Simulation summary

an interstitial O2 molecule in amorphous In-Ga oxide (In:Ga = 1:5) (mean over sites beside voids, Fermi level at the conduction band minimum, against O2 gas) was studied in DD-PBE0 (remark: a learned potential made the glass; not checked against measurements, and a related check on crystals missed; without dispersion), where its E<sub>form</sub>, charge state 0 equals 1.05 eV, its E<sub>form</sub>, charge state -1 equals -0.52 eV and its E<sub>form</sub>, charge state -2 equals -1.70 eV.
Within HISS, a Ge vacancy near the interface of SiO2 on Ge(001) (3.4 Å into the Ge from interface 1, at a site bonded to 4 Ge, Fermi level at the VBM of Ge, against Ge) (remark: one site in one model; not converged with the cell's size; not checked against measurements) is found to have an E<sub>form</sub>(q = +1) of 4.05 eV, an E<sub>form</sub>(q = -1) of 4.07 eV, an E<sub>form</sub>(q = -2) of 4.46 eV and an E<sub>form</sub>(q = -3) of 5.42 eV.
Within RPBE//rev-vdW-DF2, SiHI2 adsorbed on Si-terminated Mo3Si(110) precovered with 4.4 Cl per nm² (1.35 nm² cell) (remark: the same calculation in rev-vdW-DF2 missed its lab check on clean surfaces; the layer rearranges into a higher form than its reference, and a lower one may exist) is found to have a ΔE<sub>form</sub> with HI, SiH<sub>4</sub> and H<sub>2</sub> gases as the energy reference of -2.00 eV.
NH<sub>2</sub> adsorbed on Rh(111) precovered with 1.3 hfac per nm² (1.57 nm² cell, hfac: hexafluoroacetylacetonate) was studied in optB88-vdW//rev-vdW-DF2 (remark: the same calculation in rev-vdW-DF2 missed its lab check on clean surfaces), where its ΔE<sub>form</sub> (ref. NH<sub>3</sub>(g) and H<sub>2</sub>(g)) equals -0.72 eV.
CH<sub>3</sub>CHI on Cl-precovered Ru(0001) (5.9 Cl/nm²) (1.02 nm² of surface per periodic cell) was studied in RPBE//rev-vdW-DF2 (remark: the same calculation in rev-vdW-DF2 missed its lab check on clean surfaces), where its ΔE<sub>form</sub> with CH<sub>4</sub>, HI and H<sub>2</sub> gases as the energy reference equals 2.49 eV and its weakening of adsorption relative to the clean surface (positive if weaker) equals -0.84 eV.
Within hybrid DFT (HSE06), amorphous indium zinc oxide (In:Zn = 2:1 in atomic ratio) with interstitial fluorine (site where it relaxes to a fluoride ion in the -1 charge state, d(F–Zn) = 2.07 Å, d(F–In) = 2.18, 2.47 Å, E<sub>F</sub> = E<sub>C</sub>, μ_F = ½E(F<sub>2</sub>)) (remark: a learned potential made the glass; not checked against measurements; one site in one model) is found to have an E<sub>form</sub>, charge state -1 of -2.89 eV.
NiCl on the Ni-terminated (100) surface of δ-Ni<sub>2</sub>Si (axes b < a < c) bearing 13.4 Si atoms per nm² (1.05 nm² of surface per periodic cell) was studied in rev-vdW-DF2 (remark: this method missed its lab check on clean surfaces), where its ΔE<sub>f</sub> (vs. Ni(s), HCl(g), H<sub>2</sub>(g)) equals -1.16 eV and its weakening of adsorption relative to the clean surface (positive if weaker) equals 0.18 eV.
a Si vacancy near the interface of HfO2/SiO2 on Si(001) (3.0 Å into the Si from interface 1, the upper (001) face of Si against SiO2, at a site bonded to 4 Si, Fermi level at the VBM of Si, against Si) was studied in DFT (r2SCAN) (remark: one site in one model; not converged with the cell's size; not checked against measurements), where its E<sub>form</sub>(q = -2) equals 5.12 eV.
Within DFT (r2SCAN), Hf replacing In near the interface of an amorphous HfO<sub>2</sub> layer on amorphous In<sub>3</sub>GaZn<sub>2</sub>O<sub>8</sub> (2.4 Å into the amorphous In3GaZn2O8 from interface 1, at a site bonded to 6 O, Fermi level at the VBM of amorphous In3GaZn2O8, against hcp Hf and tetragonal In) (remark: one site in one model; not checked against measurements) is found to have an E<sub>form</sub>(q = +1) of -6.97 eV.
Within hybrid DFT (HSE06), O_i at the SiO<sub>2</sub>/Al<sub>0.25</sub>Ga<sub>0.75</sub>N interface for both polarities of Al<sub>0.25</sub>Ga<sub>0.75</sub>N (2.4 Å into the Al0.25Ga0.75N from interface 2, the N face, (000-1), of Al0.25Ga0.75N against SiO2, bonded to 2 Al + 2 Ga at charge +2, bonded to 2 Al + 1 Ga at charge -2, Fermi level at the VBM of Al0.25Ga0.75N, against O2 molecules) (remark: one site in one model; includes a wider rearrangement of the stack; the defect moves or rebonds away from this site; not checked against measurements) is found to have an E<sub>form</sub>(q = +2) of -2.58 eV.
Within HSE06 (relaxed in HSE06), an interstitially incorporated N<sub>2</sub> molecule in amorphous indium-gallium oxide (In:Ga molar ratio of 1:1) (adjacent to a void, where the charge 0 state is an N<sub>2</sub> molecule with no metal bound to either N, Fermi energy at the conduction band edge, relative to gaseous N<sub>2</sub>) (remark: a learned potential made the glass; not checked against measurements; without dispersion; one site in one model; includes a lasting rearrangement of the glass) is found to have an E<sub>form</sub>, charge state 0 of 1.31 eV.
Within optB88-vdW//rev-vdW-DF2, CH2CH2I adsorbed on Mo(110) precovered with 1.1 PhMe per nm² (1.75 nm² of surface per periodic cell) (remark: the same calculation in rev-vdW-DF2 missed its lab check on clean surfaces; an adsorbed state may be short-lived) is found to have a ΔE<sub>form</sub> with CH<sub>4</sub>, HI and H<sub>2</sub> gases as the energy reference of 0.76 eV.